Calculated properties

rev-vdW-DF2 gives the elementary step SiHF* → SiF* + H* on Si-terminated MoSi2(10-11) (hexagonal phase) (remark: not checked against measurements) a reaction energy with each species adsorbed separately of -0.44 eV.
RPBE//rev-vdW-DF2 gives SiF3CH3* dissociation into CH3* and SiF3* on Ru(0001) (remark: not checked against measurements) a reaction energy with each species adsorbed separately of -0.16 eV.
rev-vdW-DF2 gives TiF4* + AlH3* -> AlH3F* + TiF3* on γ-TiAl(110) with Al termination (remark: this method puts whole depositions too far uphill; a bond is so stretched that an adsorbate may be little more than its pieces) a reaction energy with each species adsorbed separately of 0.13 eV.
rev-vdW-DF2 predicts that the reaction Ru(CH3CH(CH2)CH3)Cl(CO)3* → Ru(CH3C(CH2)CH3)Cl(CO)3* + H* on Al-terminated RuAl(100) (remark: this method puts whole depositions too far uphill) has a reaction energy with each species adsorbed separately of 0.31 eV.
HSE06-D3(BJ)//r2SCAN+rVV10 predicts that the reaction N-H* + ZrCl4 → N-ZrCl3* + HCl (first ligand exchange) on β-Si3N4(0001) terminated with 6.0 NH2 and 6.0 NH groups per nm² (in-plane supercell area 1.50 nm²) (remark: not checked against measurements) has a net reaction energy including product desorption, from separated reactants to separated products of -0.42 eV, a reaction energy at the most stable site found, from separated reactants to separated products of -1.06 eV, a reaction energy from separated reactants to adsorbed products, before desorption of -0.87 eV and an energy required to desorb the gaseous product of 0.45 eV.
r2SCAN+rVV10//rev-vdW-DF2 gives the reaction CC(O)CC(CF3)O* → CC(O)CC(CF2)O* + F* on Al-terminated θ-CuAl2(001) (remark: not checked against measurements; the surface itself rearranges) a reaction energy with each species adsorbed separately of -1.57 eV.
RPBE//rev-vdW-DF2 gives the splitting of surface-bound SiHN(C(CH3)(NCH3))(CH3) into surface-bound SiN(C(CH3)(NCH3))(CH3) and one H adatom on the IrSi(011) slab terminated by silicon (bulk cell edges b < a < c) (remark: not checked against measurements) a reaction energy with each species adsorbed separately of -0.25 eV.
rev-vdW-DF2//r2SCAN+rVV10 predicts that the reaction O-H* + Ru(EtCp)2 → O-Ru(EtCp)* + EtCpH (Ru(EtCp)2 = bis(ethylcyclopentadienyl)ruthenium) at a full inhibitor layer of butyltrihydroxysilane (bound by Si(nBu)(OH)3 → SiC4H11O3* + H*; 2.8 per nm²) on methylated amorphous SiO2 (a model of SiOCH), with 2.8 Si-CH3 and 1.4 OH per nm² (1.45 nm² cell) (remark: not checked against measurements; one patch of a glass that a learned potential made; the slab may have a lower form) has an adsorbed-product state energy with respect to the isolated reactants of 2.01 eV and a net reaction energy with reactants and products at infinite separation of 2.90 eV.
optB88-vdW//rev-vdW-DF2 predicts that the dissociation of adsorbed SiCl2CH3 to adsorbed CH3 and SiCl2 on Si-terminated TiSi(210) (lattice constants b < c < a) (remark: not checked against measurements) has a reaction energy with each species adsorbed separately of 0.77 eV.
r2SCAN+rVV10//rev-vdW-DF2 predicts that the TiSi2(131) surface step SiCl2I2(ad) → SiClI2(ad) + Cl(ad) (Strukturbericht C54, Si/Ti-terminated, cell edges a < b < c) (remark: not checked against measurements; an adsorbate has partly split) has a reaction energy with each species adsorbed separately of -1.39 eV.
rev-vdW-DF2//r2SCAN+rVV10 gives the reaction Hf(MeCp)2Me(OMe) → C14H19HfO* + H* (by C-H scission; Hf(MeCp)2Me(OMe) = methoxo(methyl)bis(methylcyclopentadienyl)hafnium) at a full inhibitor layer of butanal (bound by butanal → C4H7O* + ½ H2; 4.0 per nm²) on clean tungsten (110) surface (in-plane cell area 1.48 nm²) (remark: not checked against measurements; a product has no bond to the surface, and might desorb) an adsorbed-product state energy with respect to the isolated reactants of 0.51 eV.
rev-vdW-DF2 predicts that the splitting of surface-bound (CH3)3CN into surface-bound CH3C(CH3)N and CH3 on the nitrogen-terminated (10-11) face of the epsilon phase of TaN (remark: not checked against measurements) has a reaction energy with each species adsorbed separately of -0.13 eV.
r2SCAN+rVV10 gives the reaction Zr(NMe2)4 → Zr(NMe2)3* + NMe2* (Zr(NMe2)4 = tetrakis(dimethylamido)zirconium) at a full inhibitor layer of butanethiol (bound by BuSH → C4H9S* + ½ H2; 6.1 per nm²), less one molecule per cell, on clean copper (111) surface (in-plane cell area 1.48 nm²) (remark: not checked against measurements; a product has no bond to the surface, and might desorb; a surface atom is drawn up, over an unknown barrier) an adsorbed-product state energy with respect to the isolated reactants of 2.02 eV.
RPBE//r2SCAN+rVV10 predicts that the reaction WF5* → WF4* + F* (further dissociation; following WF6 → WF5* + F*; the grafted W is bonded to four Mo of the surface) on pristine Mo(110) surface (in-plane supercell area 1.12 nm²) (remark: not checked against measurements) has a reaction energy (negative = exothermic) of -0.61 eV.
PBE0-D3(BJ) on r2SCAN+rVV10 geometries predicts that the reaction Si-O + H2O → Si-OH + H-O of one molecule with one Si-O bond in borosilicate glass with four B to 15 Si (modelled as Si30B8O72) (at one 1.62 Å bond picked for a low transition state, with the attacked Si bonded to 4 O, and the leaving O to 2 Si at an angle of 149° to the bond) (remark: the same calculation in r2SCAN+rVV10 missed its lab check on reaction energies; the glass is a bond-switching model) has an E(product) − E(empty glass) − E(free molecule) of -0.33 eV.
optB88-vdW//rev-vdW-DF2 gives AlBr2Cl* → AlBrCl* + Br* on the Al-terminated Al3Ta(110) surface (remark: this method puts whole depositions too far uphill) a reaction energy with each species adsorbed separately of 0.38 eV.
HSE06-D3(BJ)//r2SCAN+rVV10 predicts that the reaction SiCl2(g) → SiCl2* (addition to dangling bonds; the Si atom bridges the two sites) at the two atoms of one dimer (bare Si and bare Si) on Cl/Si(001)-(2×1), Cl-covered everywhere but the reaction site (in-plane supercell area 2.36 nm²) (remark: not checked against measurements) has an overall reaction energy, from the separated reactants to the product of -2.64 eV.
RPBE//rev-vdW-DF2 predicts that CH3CHCH_ad → CH3CCH_ad + H_ad on PtSi (011) (Si-terminated, axes b < a < c) (remark: not checked against measurements) has a reaction energy with each species adsorbed separately of 0.03 eV.
rev-vdW-DF2 gives *CH3CH(CH3)NCHCHNC(CH3)CH3 → *CH3CH(CH3)NCHCHNC(CH2)CH3 + *H on the Al/Ni-terminated NiAl(110) facet (remark: not checked against measurements) a reaction energy with each species adsorbed separately of 0.19 eV.
HSE06-D3(BJ)//r2SCAN+rVV10 gives the reaction O-H* + HfCl4 → O-HfCl3* + HCl at a full inhibitor layer of aniline (bound by aniline + OH* → C6H6N* + H2O; 4.3 per nm²), less one molecule per cell, on amorphous InGaZnO4 with 6.9 OH/nm² (in-plane cell area 1.16 nm²) (remark: not checked against measurements; one patch of a glass that a learned potential made; the slab has a lower form) a net reaction energy with reactants and products at infinite separation of -0.44 eV.
RPBE//rev-vdW-DF2 gives the reaction CH3NH2* → CH2NH2* + H* on Al/Rh-terminated RhAl(110) (remark: not checked against measurements) a reaction energy with each species adsorbed separately of 0.40 eV.
RPBE//r2SCAN+rVV10 predicts that the reaction As (adatom) + Si (top layer) → As (top layer) + Si (adatom) (an adatom's exchange into the top layer) on clean Si0.5Ge0.5(001)-2×1, strained to the lattice of Si (−2.0%) (2.36 nm² cell) (remark: not checked against measurements; one random arrangement of the alloy) has a reaction energy (negative = exothermic) of 0.14 eV and a reaction energy for forming the product at the most favorable site found of -0.18 eV.
optB88-vdW//rev-vdW-DF2 gives CHC* + O* -> C2* + OH* on Co (0001) (remark: not checked against measurements) a reaction energy with each species adsorbed separately of 0.78 eV.
optB88-vdW//rev-vdW-DF2 gives scission of chemisorbed Si3H8 into adsorbed SiH3SiH2 and adsorbed SiH3 on CsCl-type RuSi(110) with Ru/Si termination (remark: not checked against measurements; an adsorbate has partly split; a bond is so stretched that an adsorbate may be little more than its pieces) a reaction energy with each species adsorbed separately of -0.04 eV.